| Formula | Space group | System | Functional | Remark | Energy of the lowest-lying plasmon mode for the most conducting or the mean polarization [eV] |
|---|---|---|---|---|---|
| cubic AlAuSi | F-43m | - | r2SCAN+rVV10, for the best-conducting or the mean polarisation | - | 17.20 |
| orthorhombic ordered Zr<sub>0.5</sub>Ti<sub>0.5</sub>NiH<sub>3</sub> | Amm2 | - | r2SCAN+rVV10, for the best-conducting or the mean polarisation | - | 19.79 |
| tetragonal InLiMg | I4mm | wavelength: 800, thickness: 10 | PBEsol, for the best-conducting or the mean polarisation | - | 10.95 |
| hexagonal KNaSn | P6<sub>3</sub>/mmc | wavelength: 1064, thickness: 10 | PBEsol, for the best-conducting or the mean polarisation | - | 9.01 |
| cubic IrPPt | F-43m | - | r2SCAN, for the best-conducting or the mean polarisation | - | 13.85 |
| tetragonal CaHgNa<sub>2</sub> | P4mm | - | r2SCAN+rVV10, for the best-conducting or the mean polarisation | - | 6.90 |
| cubic hafnium dodecaboride | Fm-3m | wavelength: 633, thickness: 10 | r2SCAN, for the best-conducting or the mean polarisation | - | 2.06 |
| orthorhombic PRuTh | Pnma | - | r2SCAN, for the best-conducting or the mean polarisation | above a zero of ε1 at 0.53 eV that is too damped to count | 16.64 |
| orthorhombic Al<sub>6</sub>Li<sub>2</sub>Pt<sub>3</sub> | Immm | - | r2SCAN, for the best-conducting or the mean polarisation | - | 2.57 |
| monoclinic CuLiS<sub>4</sub> | P2/m | - | r2SCAN, for the best-conducting or the mean polarisation | - | 2.47 |
| LuTe3 | P4/nmm | - | r2SCAN+rVV10, for the best-conducting or the mean polarisation | - | 16.87 |
| MgPtSi | Pnma | wavelength: 633, thickness: 10 | PBE, for the best-conducting or the mean polarisation | - | 18.25 |
| trigonal Cl<sub>2</sub>NZr<sub>2</sub> | P-3m1 | - | r2SCAN+rVV10, for the best-conducting or the mean polarisation | - | 11.51 |
| hexagonal strontium disilicide | P6/mmm | - | r2SCAN, for the best-conducting or the mean polarisation | - | 2.52 |
| rhombohedral Ag<sub>3</sub>H<sub>2</sub>Li<sub>3</sub> | R-3m | - | r2SCAN, for the best-conducting or the mean polarisation | - | 3.20 |
| hexagonal BaCd<sub>2</sub>Li<sub>3</sub> | P6/mmm | wavelength: 555, thickness: 10 | PBEsol, for the best-conducting or the mean polarisation | - | 4.09 |
| tetragonal Cu<sub>8</sub>Sn | I4/mmm | - | r2SCAN, for the best-conducting or the mean polarisation | - | 12.42 |
| orthorhombic Ca<sub>3</sub>In<sub>2</sub>N<sub>3</sub>Sr<sub>2</sub> | Cmmm | wavelength: 1064, thickness: 10 | r2SCAN+rVV10, for the best-conducting or the mean polarisation | above a zero of ε1 at 2.41 eV that is too damped to count | 11.18 |
| orthorhombic AgCaPd | Pnma | - | r2SCAN, for the best-conducting or the mean polarisation | - | 8.27 |
| CuSe | P4/nmm | wavelength: 633, thickness: 10 | r2SCAN, for the best-conducting or the mean polarisation | - | 2.18 |
| HfP2 | Pnma | - | r2SCAN, for the best-conducting or the mean polarisation | - | 20.38 |
| cubic PdRhSi | F-43m | wavelength: 633, thickness: 10 | PBEsol, for the best-conducting or the mean polarisation | - | 13.22 |
| orthorhombic AuH<sub>7</sub>K<sub>3</sub>Pd<sub>2</sub> | Pmmm | wavelength: 633, thickness: 10 | r2SCAN+rVV10, for the best-conducting or the mean polarisation | - | 3.69 |
| L12 InPt<sub>3</sub> | - | - | r2SCAN, for the best-conducting or the mean polarisation | - | 22.95 |
| tetragonal ordered PtGa<sub>0.5</sub>Al<sub>1.5</sub> | P-4m2 | - | r2SCAN+rVV10, for the best-conducting or the mean polarisation | above a zero of ε1 at 3.05 eV that is too damped to count | 17.23 |
| orthorhombic AsNbS | Immm | - | r2SCAN, for the best-conducting or the mean polarisation | - | 20.44 |
| orthorhombic AlPd<sub>2</sub>Sr<sub>2</sub> | Fdd2 | - | r2SCAN, for the best-conducting or the mean polarisation | - | 7.34 |
| hexagonal CaLiPb | P-6m2 | - | r2SCAN, for the best-conducting or the mean polarisation | above a zero of ε1 at 0.77 eV that is too damped to count | 11.32 |
| BaMgGe4 | P6/mmm | - | r2SCAN, for the best-conducting or the mean polarisation | - | 12.86 |
| CaAu2 | P6/mmm | - | r2SCAN, for the best-conducting or the mean polarisation | above a zero of ε1 at 1.34 eV that is too damped to count | 8.31 |
| rhombohedral O<sub>2</sub>Tl<sub>5</sub> | R3m | - | r2SCAN, for the best-conducting or the mean polarisation | - | 10.91 |
| tetragonal CoSiTh | I4<sub>1</sub>md | wavelength: 633, thickness: 10 | PBEsol, for the best-conducting or the mean polarisation | above a zero of ε1 at 0.35 eV that is too damped to count | 14.91 |